First-principles data

BaPuO3 [Pm-3m] by OFR2 -> largest on-site spin moment 4.056 Bohr magnetons
Ag2PuCl6 [C2/m] by GGA-PBEsol -> largest on-site spin moment 4.013 Bohr magnetons
trigonal MnNiCl6 [P-31m, No. 162] by HSE06 hybrid DFT -> largest on-site spin moment 3.264 Bohr magnetons
trigonal Cs2MnF6 [P-3m1, No. 164], +2% (0001) biaxial strain by vdW-DF-cx -> largest on-site spin moment 2.623 Bohr magnetons